First-principles data

According to RPBE//r2SCAN+rVV10, the reaction O-Hf(NEtMe)2(OH)* + H2O → O-Hf(NEtMe)(OH)2* + HNEtMe (co-reactant's ligand exchange; following O-H* + Hf(NEtMe)4 → O-Hf(NEtMe)3* + HNEtMe and then O-Hf(NEtMe)3* + H2O → O-Hf(NEtMe)2(OH)* + HNEtMe; the grafted Hf is bonded to one O and one OH of the surface) on hydroxylated (101) surface of α-cristobalite SiO2, 4.9 OH nm⁻², all single silanols (1.63 nm² simulation cell) (remark: r2SCAN+rVV10 missed its lab check on barriers; a lower path may exist) has an activation barrier from the adsorbed state of 0.74 eV, an ETS − E(separated reactants) of 0.30 eV, a reverse reaction barrier relative to the adsorbed product state of 0.63 eV and an overall reaction barrier, maximum energy rise from any state to a subsequent state, including product desorption of 0.74 eV.
At the HSE06-D3(BJ)//r2SCAN+rVV10 with a ωB97M-V cluster correction level, the reaction CH3* + H* → CH4(g) (recombinative desorption) at two neighbouring rebonded atoms at a step's foot (Si-CH3 and Ge-H) on Si(001)-(2×1) with SB steps having rebonded edges and Cl passivation away from the reaction site (4.73 nm² simulation cell) (remark: r2SCAN+rVV10 missed its lab check on barriers) shows an activation barrier of 2.97 eV and a reverse reaction barrier relative to the adsorbed product state of 1.15 eV.
According to r2SCAN+rVV10, the reaction SiH3CH3(g) → SiH2CH3* + H* (dissociative adsorption) at the two atoms of one dimer (bare Si and bare Si) on Cl-terminated Si(001)-(2×1) except at the reaction site (2.36 nm² simulation cell) (remark: this method missed its lab check on barriers) has an activation barrier from the adsorbed state of 0.30 eV, an ETS − E(separated reactants) of -0.48 eV and an activation energy of the reverse reaction of 2.03 eV.
At the r2SCAN+rVV10 level, the etch step (*N)3SiF + H2O(g) → (*N)2SiF(OH) + *NH (H2O breaking the Si-N back bond) on a-Si3N4 slab carrying 4.3 F and 4.3 NH per nm² of surface (reacting Si: initial d(Si-F) = 1.58 Å, d(Si-N) = 1.73, 1.77, 1.80 Å, 1.80 Å bond broken, 1.16 nm² supercell) (remark: this method missed its lab check on barriers; a higher saddle may lie on the way; its edge-sharing tetrahedra may be unusually reactive; one patch of a glass that a learned potential made; one site of one small amorphous model; the surface is metastable, as it has a lower form) shows an energy barrier from the adsorbed reactants to the transition state of 0.87 eV, an energy of the transition state with respect to the infinitely separated reactants of 0.23 eV and a reverse barrier height of 1.92 eV.